Mg<sub>2</sub>SrP<sub>2</sub> (I4/mmm)
functional: DFT-HSE06
ρ: 2.921 g/cm3
avg. NN distance r<sub>NN</sub>: 2.738 Å
lattice constant a: 4.147 Å
unit cell dimension c: 13.11 Å
Mg-site bond length averaged over the 4 nearest neighbours: 2.568 Å

zinc-blende MgSe (F-43m), +1.6% biaxial strain in the (001) plane
functional: DFT-r2SCAN
ρ: 3.246 g/cm3
avg. NN distance r<sub>NN</sub>: 2.580 Å
shortest center-to-vertex distance in the Se coordination polyhedron: 2.580 Å
largest Se–ligand distance in the first coordination shell: 2.580 Å
strain perpendicular to the (001) plane: -2.263 %
observed: unstrained MgSe (cubic): density = 4.2 g/cm³

GaAg<sub>2</sub>YSi (Cmcm)
functional: DFT-r2SCAN
ρ: 7.072 g/cm3
avg. NN distance r<sub>NN</sub>: 2.602 Å
lattice constant a: 5.892 Å
lattice constant b: 10.88 Å
unit cell dimension c: 5.896 Å
avg. distance from Si to its 5 NNs: 2.538 Å

HfV2TaC4 (Pmm2)
functional: DFT-r2SCAN
ρ: 10.16 g/cm3
avg. NN distance r<sub>NN</sub>: 2.132 Å
lattice constant a: 3.082 Å
lattice constant b: 4.380 Å
unit cell dimension c: 6.168 Å
Hf-site bond length averaged over the 6 nearest neighbours: 2.227 Å

ordered RuAl<sub>1.75</sub>In<sub>1.25</sub> (Cm)
functional: DFT-r2SCAN
ρ: 6.340 g/cm3
avg. NN distance r<sub>NN</sub>: 2.555 Å
lattice constant a: 9.802 Å
lattice constant b: 9.718 Å
unit cell dimension c: 6.422 Å
angle β between the conventional lattice vectors a and c: 91.53 deg

magnesium germanium nitride (R3m)
functional: r2SCAN+D3(BJ)
ρ: 4.399 g/cm3
avg. NN distance r<sub>NN</sub>: 1.869 Å
lattice constant a: 3.187 Å
unit cell dimension c: 16.09 Å
Mg-site bond length averaged over the 4 nearest neighbours: 2.018 Å
observed: MgGeN2 (Pna21): density = 4.41 g/cm³ (X-ray density, X-ray powder diffraction)

ordered Na<sub>0.5</sub>Li<sub>0.5</sub>Se (P-6m2)
functional: DFT-r2SCAN
ρ: 3.369 g/cm3
avg. NN distance r<sub>NN</sub>: 2.650 Å
lattice constant a: 4.351 Å
unit cell dimension c: 5.648 Å
avg. 1NN shell distance (Se site): 2.412 Å

Ga<sub>2</sub>RaH<sub>6</sub> (R3m)
functional: DFT-r2SCAN
ρ: 3.873 g/cm3
avg. NN distance r<sub>NN</sub>: 1.767 Å
lattice constant a: 5.426 Å
unit cell dimension c: 18.74 Å
Ga-site bond length averaged over the 3 nearest neighbours: 1.584 Å